With HSE06+D3, we obtain for Ga3AlTeSe3 (P3m1) (+1% biaxial strain in the (0001) plane) a lattice constant a of 3.876 Å, a lattice constant c of 33.18 Å, a density of 4.622 g/cm³, a mean distance to the nearest neighbour of 2.496 Å, a shortest distance from Al to its first shell of neighbours of 2.480 Å and a longest distance from Al to its first shell of neighbours of 2.612 Å.

Calculations on rhombohedral Lu2S3 (R-3m, rhombohedral) with r²SCAN+D3(BJ) yield a lattice constant a of 3.880 Å, a lattice constant c of 28.78 Å, a density of 5.924 g/cm³ and a mean distance to the nearest neighbour of 2.616 Å. Experimentally, Lu2S3 (corundum, R-3c) has a density of 6.26 g/cm³.

Calculations on monoclinic N (P21, monoclinic) (at 3 GPa) with r²SCAN+D3(BJ) (remark: doubtful) yield a lattice constant a of 3.202 Å, a lattice constant c of 3.351 Å and a mean distance to the nearest neighbour of 1.106 Å.

Calculations on monoclinic ordered BaGeAs0.5P1.5 (C2, monoclinic) (uniaxial strain ∥ [001]: +1.6%) with hybrid DFT (HSE06) yield a lattice constant a of 10.81 Å, a lattice constant b of 7.182 Å, a lattice constant c of 7.390 Å, a density of 4.585 g/cm³, a mean distance to the nearest neighbour of 2.566 Å and a shortest distance from P to its first shell of neighbours of 2.331 Å.

Calculations on monoclinic Cu2HfSSe2 (C2/m, monoclinic) with hybrid DFT (HSE06) yield a lattice constant a of 18.81 Å, a lattice constant b of 3.821 Å, a lattice constant c of 6.834 Å, a density of 6.729 g/cm³, a mean distance to the nearest neighbour of 2.405 Å and a β of the conventional cell of 95.18 °.

With DFT (r2SCAN), we obtain for tetragonal Mo8Ni (I4/mmm, tetragonal) a lattice constant a of 9.290 Å, a lattice constant c of 3.163 Å, a density of 10.05 g/cm³ and a mean distance to the nearest neighbour of 2.677 Å.

Calculations on rhombohedral Al7P2As3Bi2 (R3m, rhombohedral) (ε_biax = +0.8% in the (0001) plane) with DFT (r2SCAN) yield a lattice constant a of 4.129 Å, a lattice constant c of 70.45 Å, a density of 4.279 g/cm³, a mean distance to the nearest neighbour of 2.475 Å, a shortest distance from P to its first shell of neighbours of 2.368 Å and a longest distance from P to its first shell of neighbours of 2.479 Å.

Calculations on Hf2N2Se (P63/mmc) with DFT (r2SCAN) yield a lattice constant a of 3.607 Å, a lattice constant c of 13.15 Å, a density of 10.40 g/cm³, a mean distance to the nearest neighbour of 2.277 Å, a shortest distance from Hf to its first shell of neighbours of 2.125 Å and a longest distance from Hf to its first shell of neighbours of 2.155 Å.